| Formula | Space group | Method | Calculated band gap [eV] |
|---|---|---|---|
| cubic ZnY2O4 | #227 | r²SCAN+D3(BJ) | 3.21 |